DFT results

La3Mo2N6 [I4/mmm]; DFT (r2SCAN); wavelength (dip in reflectance) 650 nm; reflectance (dip in reflectance) 17 %
Sc5CS4 [I4/m]; DFT (r2SCAN); wavelength (dip in reflectance) 550 nm; reflectance (dip in reflectance) 13 %
Y2Pt3Al4Ge [P-4m2]; DFT (r2SCAN); wavelength (dip in reflectance) 740 nm; reflectance (dip in reflectance) 58 %
In5SnBi2 [Pbam]; r2SCAN+rVV10; wavelength (dip in reflectance) 570 nm; reflectance (dip in reflectance) 80 %
BaInGa3 [I4mm]; DFT (r2SCAN); wavelength (dip in reflectance) 570 nm; reflectance (dip in reflectance) 57 %
Sc4SbN3 [P63/mmc]; DFT (r2SCAN); wavelength (dip in reflectance) 430 nm; reflectance (dip in reflectance) 20 %
BaPdSn2 [R-3m]; DFT (r2SCAN); wavelength (dip in reflectance) 500 nm; reflectance (dip in reflectance) 39 %
La2ScSnC [P4/mmm]; DFT (r2SCAN); wavelength (dip in reflectance) 450 nm; reflectance (dip in reflectance) 41 %
Ti2WAl [Fm-3m]; DFT (r2SCAN); wavelength (dip in reflectance) 400 nm; reflectance (dip in reflectance) 47 %
BaMgPd2 [R-3m]; DFT (r2SCAN); wavelength (dip in reflectance) 510 nm; reflectance (dip in reflectance) 40 %
Sr2AgAu3 [Cm]; DFT (r2SCAN); wavelength (dip in reflectance) 710 nm; reflectance (dip in reflectance) 42 %
Sc3Sn [Pm-3m]; DFT (r2SCAN); wavelength (dip in reflectance) 400 nm; reflectance (dip in reflectance) 33 %
BaAu4As3 [P4/mmm]; DFT (r2SCAN); wavelength (dip in reflectance) 700 nm; reflectance (dip in reflectance) 50 %
Sc6Mg2CN [Fm-3m]; DFT (r2SCAN); wavelength (dip in reflectance) 460 nm; reflectance (dip in reflectance) 43 %
Ca2C2H [C2/c]; DFT (r2SCAN); wavelength (dip in reflectance) 410 nm; reflectance (dip in reflectance) 8 %
La2CoAgIn [P4/mmm]; DFT (r2SCAN); wavelength (dip in reflectance) 520 nm; reflectance (dip in reflectance) 45 %
Sc2Rh2Zn15 [R-3m]; DFT (r2SCAN); wavelength (dip in reflectance) 480 nm; reflectance (dip in reflectance) 50 %
Sc2MgPd3 [P-3m1]; DFT (r2SCAN); wavelength (dip in reflectance) 400 nm; reflectance (dip in reflectance) 29 %
YMg2ZrAu4 [P4/mmm]; DFT (r2SCAN); wavelength (dip in reflectance) 500 nm; reflectance (dip in reflectance) 39 %
LaPd2Sb [R-3m]; DFT (r2SCAN); wavelength (dip in reflectance) 520 nm; reflectance (dip in reflectance) 29 %
Rh7Ge [Fm-3m]; DFT (r2SCAN); wavelength (dip in reflectance) 400 nm; reflectance (dip in reflectance) 59 %
Y3Mg3Pt2Cu [P-62m]; DFT (r2SCAN); wavelength (dip in reflectance) 420 nm; reflectance (dip in reflectance) 45 %
Sr2PdAuAs2 [P-6m2]; DFT (r2SCAN); wavelength (dip in reflectance) 670 nm; reflectance (dip in reflectance) 26 %
MgRh2Zn8 [C2/m]; DFT (r2SCAN); wavelength (dip in reflectance) 470 nm; reflectance (dip in reflectance) 52 %